Al1 In3 O6 in #146 | GGA-PBE | K$_{0}$ 163 GPa
Y2Ni8GaAl in Cmmm | GGA-PBEsol | K$_{0}$ 156 GPa